[GGA-PBEsol] LaAuGa2Al4 [P4/mmm]: energy of formation = -0.5 eV/atom
[HSE] monoclinic InAgSeTe [#9]: density = 5.723 g/cm³, mean distance to the nearest neighbour = 2.678 Å, lattice constant a = 8.978 Å, lattice constant b = 8.983 Å, lattice constant c = 7.571 Å, β of the conventional cell = 125.3 °
[r²SCAN] trigonal V₂TiBaO₈ [#164] (remark: without LO-TO splitting): top optical phonon = 989 cm-1
[LAK] trigonal Al₅GaN₃As₃ [#156], at the lattice parameters of GaAl₅N₃P₃: density of states within about 0.4 eV of the Fermi level = 0.057 states/eV per atom
[LDA] MoVC [Cmmm]: density of states within about 0.2 eV of the Fermi level = 0.728 states/eV per atom
[GGA-PBEsol] monoclinic Zn₃LiTlO₄ [#8]: mean electronic relative permittivity = 5.788, long-wavelength refractive index (mean over directions) = 2.406
[GGA-PBEsol] rhombohedral Hg₃MgS₂Se₂ [#160] (remark: without LO-TO splitting): top optical phonon = 240 cm-1
[M11] tetragonal CaGeP₂ [#122]: calculated smallest direct gap = 6.125 eV
[PBE0-1/3+SOC] hexagonal CsBrF₂ [#194] (remark: without LO-TO splitting): top optical phonon = 511 cm-1
[MACE-MPA-0 (machine-learned potential)] tetragonal Zn₄BeSe₅ [#82]: elastic constant C44 = 40.51 GPa, Poisson's ratio (Hill average) = 0.293, longitudinal speed of sound in a polycrystal = 4.523 km/s, transverse speed of sound in a polycrystal = 2.446 km/s, elastic Debye temperature = 288.5 K
[rev-vdW-DF2] hexagonal V₂GeN [#194]: density of states within about 0.2 eV of the Fermi level = 0.881 states/eV per atom
[GGA-PBEsol] tetragonal CuLaN [#131] (remark: without LO-TO splitting): top optical phonon = 676 cm-1
[SOGGA] tetragonal Sc₇ZrSb₄ [#121]: density of states within about 0.4 eV of the Fermi level = 0.839 states/eV per atom
[LDA] tetragonal ZnAuPd [#107]: energy of formation = -0.4 eV/atom
[MACE-MPA-0 (machine-learned potential)] pyrochlore V₂Lu₂O₇, uniaxial strain ε = +1.2% along [110]: volume = 11 Å³/atom
[GGA-PBEsol] monoclinic PbHgCs₂S₄ [#5]: lowest optical phonon at the zone centre (negative if imaginary) = 32.30 cm⁻¹
[r²SCAN] MoSi2-type Zr2Pd [I4/mmm], +1.5% shear strain between [110] and [001] (remark: without LO-TO splitting): top optical phonon = 231 cm-1
[GGA-PBEsol] tetragonal AlGaBaS₄ [#125] (remark: without LO-TO splitting): top optical phonon = 472 cm-1
[GGA-PBEsol] BeZn4Se2Te3 [Cm], at 3 GPa (remark: without LO-TO splitting): top optical phonon = 512 cm-1
[evGW@r²SCAN] tetragonal ZnSr₂S₂F₂ [#115]: calculated band gap = 5.0 eV
[GGA-PBEsol] hexagonal AuRbI₂ [#194] (remark: without LO-TO splitting): top optical phonon = 212 cm-1
[HSE] orthorhombic ordered Hf₀.₅Ti₀.₅Ir [#74]: volume = 16 Å³/atom
[HSE] tetragonal Pt₂RhRu [#123] (remark: doubtful: it includes the strain energy of another functional's geometry): energy of formation = 0.1 eV/atom
[HSE] monoclinic CdAg₂SiSTe₃ [#8]: mean electron mass = 0.14 m_e
[optB88-vdW] rhombohedral Li₂B₂ZrO₆ [#166]: volume = 11 Å³/atom
[SCAN+rVV10] tetragonal ZnMg₂O₃ [#139], 4 GPa: volume = 9 Å³/atom
[r²SCAN+rVV10] NbNi2Al [P4/mmm], on the lattice of NbPd2Al: resistivity times mean free path, ρλ (in the basal plane) = 7.080 10⁻¹⁶ Ω m², resistivity times mean free path, ρλ (along c) = 12.22 10⁻¹⁶ Ω m²
[GGA-PBEsol] hexagonal VZrC₂ [#194]: energy of formation = -0.7 eV/atom
[r²SCAN+D3(BJ)] InSbSeTe2 [C2/m]: volume = 30 Å³/atom
[r²SCAN+rVV10] orthorhombic ordered Hf₀.₇₅Zr₀.₂₅N [#47]: density of states within about 0.2 eV of the Fermi level = 0.297 states/eV per atom
[GGA-PBEsol] orthorhombic Li₂CsAs [#59], at the lattice parameters of CsLi₂Sb: mean distance to the nearest neighbour = 2.880 Å, mean distance from the As site to its 6 nearest neighbours = 2.723 Å
[r²SCAN] cubic Rb₄HCl₃ [#221]: hole mass (harmonic mean over directions) = 1.964 m_e, shear modulus (Hill average) = 8.34 GPa, Young's modulus (Hill average) = 21.30 GPa, highest zone-centre vibration of the computed cell = 352.6 cm⁻¹, energy of mixing from RbCl and RbH in the Fm-3m structure = 16.08 meV/atom, Poisson's ratio (Hill average) = 0.277